Computed values

Na6H2ClF3 in Cm | HSEsol (remark: doubtful) | hole effective mass (harmonic mean over directions): 1.907 m0
CsLi2Sb in Pmmn, orthorhombic | DFT-PBEsol (remark: doubtful) | hole effective mass (harmonic mean over directions): 0.357 m0
PdGeS2Te in C2/m, monoclinic | rev-vdW-DF2 | hole effective mass (harmonic mean over directions): 0.634 m0
SrZnO2 in Pna21 | DFT-PBEsol (remark: doubtful) | hole effective mass (harmonic mean over directions): 4.477 m0
CsRbPtC2 in P3m1, trigonal | DFT-r2SCAN (remark: doubtful) | hole effective mass (harmonic mean over directions): 0.368 m0
KLiTa2O6 in R3 | DFT-PBEsol (remark: doubtful) | hole effective mass (harmonic mean over directions): 2.227 m0
ordered Ga0.4Al0.6As0.8Sb0.2 in Imm2, orthorhombic | DFT-r2SCAN | hole effective mass (harmonic mean over directions): 0.207 m0
ordered InTa0.75Nb0.25O4 in C2, monoclinic | DFT-PBEsol (remark: doubtful) | hole effective mass (harmonic mean over directions): 3.000 m0
Ga2GeSe in I-42d, tetragonal | DFT-HSE06 (remark: doubtful) | hole effective mass (harmonic mean over directions): 0.150 m0
LiTaCoGa in F-43m | mBEEF | hole effective mass (harmonic mean over directions): 0.452 m0
ordered Cd0.2Zn0.8S0.6Te0.4 in Imm2, orthorhombic | HISS+SOC (remark: doubtful) | hole effective mass (harmonic mean over directions): 0.517 m0
CuGeO3 (copper metagermanate) in C2/m, monoclinic | rVV10 (remark: not the ground state; doubtful) | hole effective mass (harmonic mean over directions): 2.204 m0
HfZrTi2Sn2S12 in P1 | r2SCAN+D3(BJ) | hole effective mass (harmonic mean over directions): 0.900 m0 | ΔE_mix vs. Cm HfTiSnS6 and Cm ZrTiSnS6: 0.138 meV/atom
In2SnSiO6 in P31m | DFT-PBEsol | hole effective mass (harmonic mean over directions): 0.940 m0 | Γ-point frequency of the computational cell's topmost phonon branch: 853.3 1/cm | median optical excitation energy: 6.863 eV | ΔE_mix vs. P-31m InSiO3 and P-31m InSnO3: -16.86 meV/atom
ordered Cd0.25Zn0.5Hg0.25Se in I-4, tetragonal | DFT-PBEsol | hole effective mass (harmonic mean over directions): 0.103 m0 | G_VRH: 20.87 GPa | E_VRH: 55.94 GPa | Γ-point frequency of the computational cell's topmost phonon branch: 219.3 1/cm | ΔE_mix vs. I-42m CdHg3Se4 and I-42m CdZn3Se4: 0.730 meV/atom | Poisson's ratio from the Hill-averaged bulk and shear moduli: 0.340
CuAg3Bi2O6 in Pc, monoclinic | AM05 (remark: doubtful) | hole effective mass (harmonic mean over directions): 1.825 m0